Simulation summary

Crystal & Symmetry & System & Functional & Volume [Å³ per atom] \\
\hline
TlCu$_3$Se$_2$ & C2/m & +1.5% biaxial strain in the (001) plane & HSE06 & 20.5 \\